TlHfS2F in P21/m, monoclinic by HSE06 -> calculated band gap 2.22 eV
Ta5Zn in P2/m, monoclinic by r2SCAN -> calculated band gap 0.00 eV
HfAuAg, film, in (110) orientation,, about 8 Å thick, with Cu for the outermost Ag by HSE06 -> calculated band gap 0.00 eV
CaLa2ZrO6 in P21/c, monoclinic, (010) face, 6.0 Å film by HSE06 -> calculated band gap 4.31 eV
Sc4Pt2AgZn in R-3m, rhombohedral, (11-20) face, 7.0 Å film by HISS -> calculated band gap 0.00 eV
Co3PtPd2 in C2/m, monoclinic, (100) face, 16.4 Å film by r2SCAN -> calculated band gap 0.00 eV
Cd3Se2Te in Cc, monoclinic, (010) face, 3.8 Å film by r2SCAN -> calculated band gap 2.12 eV
MgNb2Ir2 in P4/mbm, tetragonal, (100) face, 11.5 Å film by r2SCAN+SOC -> calculated band gap 0.00 eV
ordered ZrSe0.5Te1.5 in P-3m1, trigonal by HSE06+D3(BJ) -> calculated band gap 0.00 eV
CaIr2Zn4 in I4/mmm, tetragonal by HSEsol -> calculated band gap 0.00 eV
RbSrCl2Br in P4/mbm, (101) surface, 7.0 Å film by HSE06 (remark: doubtful: the cells may differ in a second way, such as a distortion that only some of them made, so their differences needn't come from the stated change) -> calculated band gap 5.41 eV
Mg2Sn5 in P4/mbm, tetragonal by LDA -> calculated band gap 0.00 eV